Calculated properties

[LC-ωPBE-D3(BJ)/SMD//B3LYP-D4] reaction of Ge(OH)3-OH with HCl in water that breaks the Ge-O bond, associative route in 1 M pre-associated etchant with 3 extra explicit solvent waters (remark: this method missed its lab check; the change with temperature is unreliable): base-10 logarithm of the per-bond Eyring rate in s⁻¹ at 80 °C and a pre-associated etchant concentration of 1 mol L⁻¹ = 6.7
[rev-vdW-DF2] reaction TiH(N(CH3)2)2Cl* + H* → Ti(N(CH3)2)2Cl* + H2* on Al-terminated γ-TiAl(110) (remark: this method puts whole depositions too far uphill): ΔE of reaction with adsorbates at infinite separation = 1.00 eV
[ωB97M-V/SMD//B3LYP-D4] breaking of the Ga-As bond in a cluster model of GaAs, Ga(OH)2(H2O)-AsH2, on reaction with H3PO4 in the aqueous phase, extra explicit waters: 3, etchant: 1 M, path: new group binds to the metal first (remark: this method missed its lab check; the metal has fewer neighbors than in many solids, so may react far more easily than its film; the metal may hold too few waters; ωB97M-V's barriers on metals are below measured ones): Gibbs free energy barrier at 25 °C (largest rise from the reactants or any preceding minimum) = 73.0 kJ/mol, log10 of the Eyring rate constant per bond (s⁻¹) at 25 °C and 1 M etchant = 0.0
[transition-state theory on ωB97M-V//r²SCAN+rVV10] OH-terminated amorphous SiO2 (4.1 OH nm⁻²), reaction Ru(tmm)(CO)3 → Ru(tmm)(CO)2* + CO (Ru(tmm)(CO)3 = tricarbonyl(trimethylenemethane)ruthenium) at a full inhibitor layer of tris(dimethylamino)(methyl)silane (bound by SiMe(NMe2)3 + H* → SiC5H15N2* + C2H7N; 1.4 per nm²), less one molecule per cell,, supercell area 1.45 nm², p_gas = 10 Pa (remark: not checked against measurements; an unconfirmed saddle; one patch of a glass that a learned potential made; the slab has a lower form; with estimated vibrations): log10 of the site-normalized net reaction rate in s⁻¹ at 150 °C, with competing channels neglected = -12.0, log10 of the site-normalized net reaction rate in s⁻¹ at 250 °C, with competing channels neglected = -10.1, log10 of the site-normalized net reaction rate in s⁻¹ at 350 °C, with competing channels neglected = -8.7
[PBEsol on rescaled r²SCAN geometries] Rh (space group Fm-3m), interstitial O, under 1 bar each of H2O and H2, if no compound forms (remark: the same calculation in r2SCAN missed its lab check on heats of solution): log₁₀ ceq (dissolved O atoms per host atom, T = 100 °C) = -53.3, log₁₀ ceq (dissolved O atoms per host atom, T = 400 °C) = -30.5, log₁₀ ceq (dissolved O atoms per host atom, T = 800 °C) = -19.8
[r²SCAN-D4//PBE0-D3(BJ)] gas-phase reaction SiMe2(OMe)2 → SiHMe2(OMe) + HCHO (remark: not checked against measurements): one-step activation enthalpy at 298 K = 282.8 kJ/mol
[PBE0-D3(BJ)//ωB97X-D3(BJ)] gaseous AlCl(NH3), name: amminechloroaluminium (remark: not checked against measurements): ionization energy without geometry relaxation = 7.60 eV, AIE = 7.13 eV
[ωB97M-V//ωB97X-D3(BJ)] protonolysis reaction Al(CH3)3 + (CH3)3CNH2 → Al((CH3)3CNH)(CH3)2 + CH4 in the gas phase (remark: this method missed its lab check on activation energies): H(TS) − H(separated reactants) at 298 K on the singlet (S = 0) surface = 14.0 kJ/mol
[GGA-PBEsol] SrTiO3 perovskite, (110)-oriented film under -0.5% biaxial strain, space group P1, pseudocubic setting with a ≤ b (remark: the same calculation in PBEsol on the r2SCAN+rVV10 structure missed its lab check; its symmetry isn't settled): electronic contribution to the permittivity along a = 6.25, high-frequency dielectric constant along b = 6.23, clamped-ion dielectric constant in the c direction = 6.25
[r²SCAN + T-matrix and Boltzmann transport] α-Ge, Au_i, 1×10²⁰ cm⁻³ of defects in the +1 charge state, neglecting phonon-carrier scattering (remark: this method missed its lab check on dopants that give free carriers; rough, as an atom is too loosely held to be harmonic): lattice thermal conductivity at room temperature with a boundary scattering length of 20 nm = 6.00 W m⁻¹ K⁻¹, lattice thermal conductivity at room temperature with a boundary scattering length of 100 nm = 10.0 W m⁻¹ K⁻¹, lattice thermal conductivity at room temperature with a boundary scattering length of 1000 nm = 14.1 W m⁻¹ K⁻¹
[HSE06 on r²SCAN geometries] amorphous In-Ga-Zn oxide (In:Ga:Zn = 3:1:1), In atom (bonded to 5 O; to 6 O without the defect; 3.09 Å from the defect) at interstitial H (charge +1; as a hydroxyl; nearest metals Ga at 2.4 Å, Zn at 2.7 Å, Zn at 2.8 Å, Zn at 2.9 Å and Ga at 3.0 Å) (remark: such values missed their lab check, which had only other elements; a learned potential made the glass): ¹¹⁵In NQCC (C_Q) = -439 MHz
[GGA-PBEsol] polar o-HfO2 with 3.12% of the cations replaced by Ba and 1.56% of the O sites left vacant as compensation, (111) epitaxial film, biaxial strain of +2%, alloy modelled by one Hf31BaO63 SQS, spatially uniform switching via a tetragonal structure (remark: not checked against measurements; the tetragonal structure is no minimum here, so the path may pass by others): ferroelectric switching energy barrier = 52.2 meV per formula unit, E_reversed − E_initial (dopants fixed in place) = 31.0 meV per formula unit, switched charge density along c divided by two (Ps) = 43.4 μC/cm2